Computed values

## Ca2Ag2SeTeF2 (P4mm, no. 99)
PET-MAD-S 1.6 (machine-learned potential) results
formation energy: -2.15 eV per atom

## BeZnGe2As4 (I-4, no. 82)
HSE results
formation energy: -0.24 eV per atom